When one impact of a neutral 25 eV Ne atom on bare Si(100), with buckled dimers (p(2×2)) (incident along the normal, on a line that passes 1.79 Å from Si at the top and 0.84 Å from Si 1.4 Å below the top, slab at 0 K, at the moment of the greatest force on the projectile) is calculated with PBEsol on r2SCAN geometries (remark: not checked against measurements; one trajectory, not a mean), the potential energy (relative to the slab at rest and the projectile far away) is 8.20 eV. We ran DFT (LDA) on the polar Pca2₁ phase of HfO$_2$ with 6.25 cat.% La and compensating vacancies on 1.56% of O sites (uniform cation-plane-crossing switching path through Pbcm (oxygen crosses), (001) film, ε$_{biax}$ = -3%, one quasirandom Hf$_{30}$La$_2$O$_{63}$ cell) (remark: not checked against measurements) and found that its switching barrier is 114.8 meV per formula unit, its energy of the reversed state relative to the start, with the dopants left in place is 5.3 meV per formula unit and its spontaneous polarization (half the charge switched along c) is 65.0 μC/cm². When CH$_4$ adsorbed on Al-terminated D023-ZrAl$_3$(110) is calculated with rev-vdW-DF2 (remark: this method missed its lab check), the adsorption energy (negative if bound) is -0.13 eV. We ran DFT (r2SCAN) on an O atom (bonded to 2 Ga; to 3 Ga without the defect; 2.64 Å from the defect) at an O vacancy holding one H (charge -1; as H on metal; the missing O was bonded to 2 In and 2 Ga; nearest metals Ga at 2.3 Å, In at 2.3 Å, Ga at 2.5 Å, In at 2.7 Å and Ga at 2.8 Å) in amorphous In-Ga oxide (In:Ga = 1:1) (remark: not checked against measurements; a learned potential made the glass; it may ionize in a larger cell; metals trap two of the electrons, and in HSE06 such forms are almost never as stable as charge +1; without the cell's charged background, about 0.2 eV higher per unit of positive charge; with the core hole its sign may differ) and found that its initial-state O 1s binding-energy shift (relative to its element's mean in the defect-free film) is -0.21 eV and its initial-state O 1s binding-energy shift (relative to the same atom without the defect) is -0.37 eV. We ran PBE0-D3(BJ)/SMD//B3LYP-D4 on the aqueous reaction HBr + Zn(OH)(SeH)(H2O)2 → ZnBr(OH)(H2O)2 + SeH2 (undissociated molecules at 1 mol/L in pure water, no explicit solvent) (remark: checked against only a few measurements) and found that its Gibbs energy of reaction at 25 °C is -53.9 kJ/mol. We ran hybrid DFT (HSE06) on substitutional Pt on the Ta site (Pt$_{Ta}$) in ferroelectric LiTaO$_3$ (R3c) (remark: a further charge may be stable; the carriers may be the host's own; a charge may not be stable) and found that its highest stable charge is 3 e. We ran harmonic transition-state theory on optB88-vdW//rev-vdW-DF2 on the reaction PtF6* + H* → PtF5* + HF* on Si-terminated PtSi(011) (axes b < a < c) precovered with 2.5 H per nm² (1.58 nm² cell) (remark: the same calculation in rev-vdW-DF2 missed its lab check on clean surfaces' barriers; it may split as it lands; a lower path, on which other bonds change too, may exist; the path may rise further; only an estimate, as no saddle converged; may be too fast, as any rise to the separated fragments isn't counted; further bonds break past the saddle) and found that its log10 of the forward rate constant in s⁻¹ (200 °C, per site at unit coverages) is 2.0, its log10 of the forward rate constant in s⁻¹ (300 °C, per site at unit coverages) is 4.0 and its log10 of the forward rate constant in s⁻¹ (400 °C, per site at unit coverages) is 5.4. We ran G0W0@ωB97X-D3(BJ)//ωB97X-D3(BJ) on gaseous TaF4(OiPr) (name: tetrafluoro(isopropoxo)tantalum) (remark: not checked against measurements) and found that its binding energy of occupied level 13 (counted from the highest, with levels of like energy grouped) is 16.6 eV, its binding energy of occupied level 14 (counted from the highest, with levels of like energy grouped) is 16.8 eV, its binding energy of occupied level 15 (counted from the highest, with levels of like energy grouped) is 17.1 eV, its binding energy of occupied level 16 (counted from the highest, with levels of like energy grouped) is 17.8 eV, its binding energy of occupied level 17 (counted from the highest, with levels of like energy grouped) is 20.7 eV and its binding energy of occupied level 18 (counted from the highest, with levels of like energy grouped) is 23.5 eV. When a Zn atom (neighbours O at 1.97, 1.98 and 1.99 Å; H at 1.68 Å; nearest metal Ga at 2.89 Å; 1.68 Å from the defect) at interstitial H (charge -1; as H on metal; nearest metals Zn at 1.7 Å, Zn at 1.7 Å, Ga at 2.6 Å, Ga at 3.0 Å and Zn at 3.6 Å) in non-crystalline In–Ga–Zn oxide with [In]:[Ga]:[Zn] = 1:3:2 is calculated with DFT (r2SCAN) (remark: not checked against measurements; a learned potential made the glass; usually not the lowest form at this charge; without the cell's charged background, about 0.2 eV higher per unit of positive charge; with the core hole its sign may differ), the initial-state Zn 1s binding-energy shift (relative to its element's mean in the defect-free film) is 0.33 eV and the initial-state Zn 1s binding-energy shift (relative to the same atom without the defect) is 0.26 eV. We ran r2SCAN+rVV10 on an isolated Mn adatom at the B-type step (triangular microfacet) on Ru(0001) (remark: the program warned about an electronic state; the slab's magnetism may be an artefact) and found that its energy at the step's foot relative to the terrace is -0.509 eV. We ran rev-vdW-DF2//r2SCAN+rVV10 on the reaction Sc(CH3CN)* + CH3CN(g) → Sc(CH3CN)2* at a top Sc atom (originally bonded to 5 F) on ScF$_3$(100), fivefold site (1.62 nm² surface cell) (remark: not checked against measurements; a state may be metastable; includes a rearrangement of the surface) and found that its reaction energy of the ligand's uptake is -0.31 eV. We ran DFT (r2SCAN) on an O atom (bonded to 2 In and 2 Ga; 2.84 Å from the defect) at an O vacancy holding two H (charge 0; as two H on metals; the missing O was bonded to 2 In and 2 Ga; nearest metals In at 1.9 Å, Ga at 2.1 Å, In at 2.1 Å, Ga at 2.9 Å and Ga at 3.4 Å) in amorphous ternary oxide containing indium and gallium in a mole ratio of 2 to 1 (remark: not checked against measurements; a learned potential made the glass; includes a lasting rearrangement of the glass; with the core hole its sign may differ) and found that its initial-state O 1s binding-energy shift (relative to its element's mean in the defect-free film) is 0.46 eV and its initial-state O 1s binding-energy shift (relative to the same atom without the defect) is -0.31 eV. We ran DFT (PBEsol) on F diffusion along the coincidence interface of Ir(111) with N-terminated TiN(111) (matched at 16:13 surface cells, rotated by 13.9°, TiN strained by 0.8% and 0.8%) (remark: the same calculation in r2SCAN missed its lab check; an idealized interface) and found that its activation energy including any defect formation (along [-101]) is 1.93 eV, its activation energy including any defect formation (along [1-21]) is 1.93 eV, its activation energy in the easiest direction minus the bulk's is -1.34 eV and its activation energy in the easiest direction minus the bulk's, plus the segregation energy is -4.74 eV. We ran HSE06 on r2SCAN geometries on an In atom (bonded to 6 O at 2.09 to 2.31 Å) in amorphous In-Ga oxide (In:Ga = 3:1) (defect-free, quenched sample 7) (remark: such values missed their lab check, which had only other elements; a learned potential made the glass) and found that its quadrupole coupling C_Q of ¹¹⁵In is -232 MHz. We ran LAK on r2SCAN geometries on a Ga atom (bonded to 4 O; 3.95 Å from the defect) at an O vacancy holding one H (charge +1; as H on metal; the missing O was bonded to 3 Ga; nearest metals Ga at 1.8 Å, Ga at 1.8 Å, Ga at 2.0 Å, Zn at 2.9 Å and Ga at 3.0 Å) in amorphous Ga-Zn oxide (Ga:Zn = 5:1) (remark: such values missed their lab check; a learned potential made the glass) and found that its quadrupole coupling C_Q of ⁷¹Ga is 15.6 MHz. When Re migration by the vacancy mechanism in Ta2C (P-3m1) (on Ta's site, paired with a vacancy of Ta) is calculated with PBEsol on r2SCAN geometries (remark: the same calculation in r2SCAN missed its lab check; a structure wasn't relaxed in its final electronic state), the activation energy of diffusion at a fixed vacancy concentration is 3.89 eV. When F-43m CdTe containing 4.5×10²⁰ cm⁻³ of Sb_Te defects (3.12% of Te sites) (neutral dopant repeated periodically, cell clamped at the dopant-free r2SCAN+rVV10 lattice, SO coupling ignored) is calculated with TASK on r2SCAN geometries (remark: the same calculation in HSE06 missed its lab check), the computed change in the band gap on doping (between the host-like band edges) is -0.106 eV. When amorphous-phase Ga$_2$O$_3$ is calculated with DD-PBE0 on r2SCAN+rVV10 cells (remark: a learned potential made the glass), the computed gap with tail states is 4.93 eV. When the dissociation of adsorbed SiHF$_2$ into adsorbed SiHF and F on the Si/Ti-terminated Ti$_5$Si$_3$(0001) surface is calculated with rev-vdW-DF2 (remark: not checked against measurements; the program warned about an electronic state), the reaction energy (each species adsorbed separately) is -0.84 eV. We ran PBEsol + non-self-consistent spin-orbit coupling on rescaled r2SCAN geometries on a suspended (11$\bar{2}$0)-oriented film, 0.63 nm in thickness, of Pd$_2$Al$_3$ (P$\bar{3}$m1) (at 300 K, for charge transport in the [1$\bar{1}$00] direction in a slab of 3 atomic planes) (remark: not checked against measurements) and found that its ballistic conductance per width (Fermi level shifted by -0.2 eV) is 5.62 G₀/nm, its ballistic conductance per width (Fermi level shifted by -0.1 eV) is 5.52 G₀/nm, its ballistic conductance per width (Fermi level shifted by +0.1 eV) is 5.04 G₀/nm and its ballistic conductance per width (Fermi level shifted by +0.2 eV) is 4.60 G₀/nm. When V_Mo-V_Si divacancy in MoSi$_2$ (I4/mmm) is calculated with DFT (r2SCAN) (remark: this method missed its lab check on diffusion in compounds; uses lower magnetic states in which it wasn't relaxed; may not be converged with the cell's size), the effective formation energy (stoichiometric crystal at 300 °C) is 3.98 eV. We ran r2SCAN+rVV10 on substitutional I on the Te site (I$_{Te}$) in BiSbTe$_3$ (P2/m) (ordered alloy, site 2n, 1 × Sb + 2 × Bi at ⟨d⟩ = 3.04 Å) and found that its Bader charge of the I atom (defect charge +1) is -0.41 e. When a bilayer of GaSe-type Ga2SSe (Se-Ga-Ga-S from the bottom) on HfS2 in AbC CaaC stacking (site order bottom to top, uppercase = anion, coherently strained layers) is calculated with DFT (LDA) (remark: not checked against measurements), the energy relative to AbC AbbA stacking is 61.84 meV per unit cell, the interlayer spacing between the facing atomic planes is 3.562 Å and the electrostatic potential step (vacuum above minus below) is -43.3 mV. When Sr on La's site in hexagonal La2O3 (P-3m1) (charge -1, atom: O with 3 La at 2.33 to 2.41 Å and 1 Sr at 2.44 Å, 2.4 Å from the defect) is calculated with PBEsol ΔSCF on r2SCAN geometries (remark: such values missed their lab check), the core-level O 1s binding-energy shift (relative to the same site in the perfect crystal) is -0.27 eV and the core-level O 1s binding-energy shift (relative to the mean over O's sites in the perfect crystal) is -0.14 eV.